| compound | space group | functional | remark | mixing energy relative to InCl3 and TlCl3 in the C2/m structure [meV per atom] |
|---|---|---|---|---|
| TlInCl6 | #5 | LDA | doubtful: it includes the strain energy of another functional's geometry | 1.613 |